DFT results

According to r²SCAN, I-site S in cubic antiperovskite K3OI (substituted fraction x = 1/7) has a net spin magnetic moment per cell of 1 Bohr magnetons and a maximum site-projected spin moment of 0.137 Bohr magnetons.
According to LDA, ordered CaMg1.5Zn0.5(10-10) surface (P63/mmc) (slab thickness = 15.9 Å) (remark: doubtful: it includes the strain energy of another functional's geometry) has a specific surface energy of 0.8 J/m².
At the HSE12 level, an ultrathin sheet of ordered GeS1.5Te0.5 shows a calculated energy band gap of 0.0 eV.
At the GGA-PBEsol level, Cl-site Br in RbMgRhCl6 (P312) (substituted fraction x = 1/18) shows a calculated maximum gap around the Fermi energy of 1.863 eV and a calculated occupied-unoccupied gap of 1.863 eV.
At the r²SCAN level, Mg2MnCoNi4N2 (I4/mmm) (remark: not the ground state) shows a density of electronic states g(E) within roughly 0.4 eV on either side of the Fermi level of 0.514 states/eV per atom, a near-EF spin polarization of -22.23 %, a polycrystalline shear modulus in the Voigt-Reuss-Hill approximation of 79.57 GPa, a ΔH_mix relative to MgCoNi2N (P4/mmm) and MgMnNi2N (P4/mmm) of 5.335 meV/atom, a shear sound speed (polycrystalline) of 3.547 km/s and a Debye characteristic temperature from elastic data of 527.6 K.
According to SOGGA, Cu4Zn3Al2(10-10) surface (P-3m1) (slab thickness = 14.3 Å) (remark: doubtful: it includes the strain energy of another functional's geometry) has a specific surface energy of 1.4 J/m².
At the HSE level, O-site S (site 5 of 8) in BaHf2O5 (C2/m) (substituted fraction x = 1/30) (remark: doubtful: it includes the strain energy of another functional's geometry) shows an energy of substitution of 3.0 eV.
According to HISS, Ta-site Fe (7-fold site) in Ta3B4 (Immm) (substituted fraction x = 1/15) has a density of electronic states g(E) within roughly 0.4 eV on either side of the Fermi level of 0.189 states/eV per atom, a near-EF spin polarization of -8.81 %, a net spin magnetic moment per cell of 3.525 Bohr magnetons and a maximum site-projected spin moment of 3.262 Bohr magnetons.